Compound	System	Method	Remark	Common logarithm of the fraction of sites occupied by the intact molecule at equilibrium at 250 °C, disregarding reactions
amorphous Ta<sub>2</sub>O<sub>5</sub> with 4.7 OH/nm²	HfCl4 adsorbed on a full inhibitor layer of ethanol (bound by EtOH + OH* → C2H5O* + H2O; 4.7 per nm²), in-plane cell area 1.27 nm², pressure of the gas 10 Pa	transition-state theory on r²SCAN+rVV10	not checked against measurements; one patch of a glass that a learned potential made; the slab has a lower form; with estimated vibrations	-9.3
β-Si<sub>3</sub>N<sub>4</sub>(0001) surface terminated with 6.0 OH nm⁻² and 6.0 NH nm⁻²	bis(cyclopentadienyl)dimethylhafnium adsorbed, in-plane cell area 1.50 nm², pressure of the gas 10 Pa	transition-state theory on optB88-vdW//r²SCAN+rVV10	not checked against measurements; the slab has a lower form	-7.0